DFT results

1. NaPrTe2(0001) surface (R-3m, no. 166): HSE06, as a correction to r2SCAN+rVV10 (remark: about 1.4 eV more on a face of like energy; 4f levels left out) HSE06-calculated ionization energy (IE) 3.81 eV, electron affinity (EA) from the HSE06 hybrid functional 2.10 eV
2. Ca3Si2O7 (Ima2): r²SCAN density 3.00 g/cm³, energy above the convex hull of competing phases 1 meV per atom, energy of cohesion 6.26 eV atom⁻¹ [measured: density = 2.99 g/cm³ (kilchoanite, orthorhombic, natural mineral)]
3. ZrAl (P63/mmc): r²SCAN mean E_vac for a set of vacancies 1.91 eV
4. KMn4O8 (I4/m): GGA-PBEsol cell volume per atom 10.2 A^3/atom
5. Bi4NiRh(001) surface (P2_1/c, no. 14), treated as non-magnetic: r2SCAN+rVV10 work function 3.93 eV
6. Al3HO5 (P1, no. 1): HSE calculated Eg 7.30 eV
7. Mg27Cd8SnTe36 (P-4m2), (100) surface: r²SCAN specific surface energy 0.31 J/m2
8. Co3Ni(111) surface (Pm-3m, no. 221): r²SCAN specific surface energy 2.31 J/m2
9. CsSc9Te12 (P-31m, no. 162): r2SCAN+rVV10 shear modulus G 13 GPa, modulus of elasticity in tension 33 GPa
10. LiAlTe2 (I-42d), (102) surface: r2SCAN+rVV10 specific surface energy 0.51 J/m2
11. AlO4Sb (I4_1md, no. 109): HSE calculated Eg 3.57 eV
12. K2Ba4C12H7(0001) surface (P-3m1, no. 164): r2SCAN+rVV10 work function 2.95 eV
13. AlSiTe3 (P-31m, no. 162): HSE calculated Eg 1.69 eV
14. NbRbTe2(0001) surface (P6_3/mmc, no. 194): r2SCAN+rVV10 (remark: may be polar) specific surface energy 0.88 J/m2
15. Ga2InTe3 (C2/m, no. 12), Cd_In defect: the study of a defect (r2SCAN+rVV10, along one configuration coordinate) acceptor-related photoluminescence bandwidth (room temperature) 0.23 eV, total Huang-Rhys (HR) factor of the defect centre 8.9
16. Mo5N9Ta(13-5) surface (Cm, no. 8): r²SCAN (remark: perhaps lowered by a distortion) specific surface energy 2.10 J/m2
17. COTi2(10-17) surface (R-3m, no. 166): r²SCAN work function 3.33 eV
18. TlAg31O16N16S8 (P1): r2SCANh cell volume per atom 15.1 A^3/atom
19. BiSb3Te3 (R-3m, no. 166), neutral V_Te defect: r2SCAN+rVV10 change in total supercell magnetisation on introducing a vacancy 0.00 μ_B
20. Ag5B2Pt7 (P31m, no. 157): r²SCAN density 15.35 g/cm³, energy of cohesion 4.90 eV atom⁻¹, N(EF) 0.32 per eV per atom
21. LiO6SbSnZn (R3, no. 146): r2SCAN+rVV10 density 6.32 g/cm³, energy above the convex hull of competing phases 23 meV per atom, energy of cohesion 4.52 eV atom⁻¹
22. Bi2Sr5Te2 (Cmcm, no. 63): HSE calculated Eg 1.14 eV
23. FeMnSi(012) surface (Pnma, no. 62): r²SCAN work function 4.38 eV
24. CaCuMnO4 (Pmc21): a learned potential, on a structure that the potential relaxed and DFT didn't volume of the MLFF-optimized structure without DFT optimization 10.16 A^3/atom, E_f (MLIP energy and geometry, not DFT-relaxed) -1.988 eV atom⁻¹, machine-learned force field energy above the hull of competing phases (MLFF-optimised geometry, not optimised by DFT) 54 meV per atom
25. Ag47S24Sb (Amm2, no. 38): r2SCANh heat of formation -0.14 eV atom⁻¹
26. Al20Mo9Zn7(100) surface (C2/m, no. 12): the study of adsorption in HSE06 (starting from r2SCAN's structures) DFT-HSE06 adsorption energy of atomic hydrogen -0.62 eV, DFT-HSE06 adsorption energy of atomic nitrogen -0.90 eV, E_ads(H) − E_ads(N) (HSE06) 0.28 eV
27. Cl6HfLi2 (P-31m, no. 162): r2SCAN+rVV10 heat of formation -2.15 eV atom⁻¹
28. MoPb7S24 (Pm, no. 6): HSE calculated Eg 0.19 eV
29. Mg2GeO4 (P4122): HSE static dielectric constant ε0 8.3
30. AlCuS3Se2Zn3 (C222, no. 21), As_Se defect: r2SCAN, against HSE06's band edges (remark: with a trapped carrier that spread in a larger cell) acceptor ionisation energy (EA − EV) 0.26 eV, ionisation energy of the defect's deepest level with respect to the closer band edge 0.26 eV
31. S2Sn(100) surface (I-42d, no. 122): r2SCAN+rVV10 specific surface energy 0.33 J/m2
32. YZr2N3 (P-3m1), (01-12) surface, slab: large: RPBE ΔE_H (RPBE) -0.16 eV